With r2SCAN on HSE06 geometries, we obtain for the As–Ga complex (As_Ga–Ga_As) in zinc blende GaAs (charge -1, spin 1/2, about C3v symmetry, nucleus: As with 1 Ga at 2.49 Å and 3 As at 2.52 to 2.53 Å, part of the defect, 2.52 Å from the atom with the most spin) (remark: this charge is never the stable one) a quadrupole coupling eQVzz/h of ⁷⁵As of -174 MHz and a net spin on the atom (in its Voronoi cell) of 0.148 electrons. With DD-PBE0 on HSE06 geometries, we obtain for the As–Be complex (As_Si–Be_Si) in 4H-SiC (P63mc, no. 186) (4H polytype, charge 0, spin 1/2, on the hexagonal site of Si and the quasi-cubic site of Si, about C1 symmetry, nucleus: As with 4 C at 1.89 to 1.94 Å, part of the defect, 4.51 Å from the atom with the most spin) a quadrupole coupling eQVzz/h of ⁷⁵As of -43.0 MHz and a net spin on the atom (in its Voronoi cell) of 0.003 electrons. With PBEsol on HSE06 geometries, we obtain for the As–S complex (As_Si–S_Si) in diamond cubic Si (charge 0, spin 1/2, about Cs symmetry, nucleus: As with 3 Si at 2.37 Å, part of the defect, 4.01 Å from the atom with the most spin) (remark: the cell is far too small for this state) a quadrupole coupling eQVzz/h of ⁷⁵As of -82.2 MHz and a net spin on the atom (in its Voronoi cell) of 0.008 electrons.